DFT results

La2Ti2O7, film with its surfaces parallel to the (110) planes, with a thickness of about 12 Å, orientation given in the ordered crystal's own axes; LDA+SOC; ionization energy 6.32 eV
TiS3 [Cmcm], 2D slab, 2L; rVV10; ionization energy 5.52 eV